Simulation summary

PBEsol run on thortveitite-type Cd2As2O7 [C2/m], (110) face, film thickness 10.9 Å finished: valence band maximum below the vacuum level = 7.27 eV